Computed values

Within PBEsol, GaLu2InO6 (R3) is found to have a direction-averaged hole mass mh (harmonic mean) of 1.937 m_0 and a mixing enthalpy with respect to R3 GaIn₃O₆ and R3 GaLu₃O₆ of -1.891 meV per atom.

A (001) thin film of In (indium) (thickness ~12 Å, Ag replacing the outermost In atoms) was studied in WC, where its vacuum work function equals 4.18 eV.

Within r2SCAN, the (11-20) surface of Ta2W2CN3 (P3m1) (7.3 Å film) is found to have a computed band gap of 0.00 eV.

MoTi₂HfN₄ (P3m1, #156) was studied in optB88-vdW, where its average DOS within approximately ±0.4 eV of the Fermi level equals 0.534 states/eV per atom.

Al₂V₃MnB₄ (Cm, #8) was studied in MACE-MPA-0 (machine-learned potential), where its ΔEf equals -0.61 eV per atom.

Within WC, Nb_Cr in NiCrO₄ (nickel chromate) (Cmcm, #63) (x_Nb = 16.7%) is found to have a computed electronic gap between occupied and empty levels of 0.000 eV.

Within PBEsol, GaIn₂Sb₃ (010) (Imm2, #44) (thickness t = 20.3 Å) is found to have a conduction band minimum below the vacuum level of 4.26 eV.

Within PBE, D0a Ni₃Nb (100) (thickness t = 4.3 Å) is found to have an average DOS within approximately ±0.2 eV of the Fermi level of 0.859 states/eV per atom.

Within MACE-MPA-0 (machine-learned potential), the (110) surface of Li₃Sb (lithium antimonide) (Fm-3m, #225) (thickness t = 9.2 Å) is found to have an E_surf of 0.55 J/m2.

YScAl2O6 (R3) was studied in PBEsol, where its mass density equals 4.457 g/cm^3, its average nearest-neighbor distance ⟨dNN⟩ equals 1.974 Å, its cell parameter a equals 5.189 Å, its c-axis lattice parameter equals 13.60 Å, its average distance from Sc to its 6 nearest neighbors equals 2.086 Å and its average distance from Y to its 6 nearest neighbors equals 2.285 Å.

Within PBEsol, PdPtTe₄ (010) (C2/m, #12) (thickness t = 6.1 Å) is found to have a computed band gap of 0.00 eV.

Sb₂SeTe₂ (010) (Cm, #8) (thickness t = 8.4 Å) was studied in HSE06, where its IP equals 5.32 eV.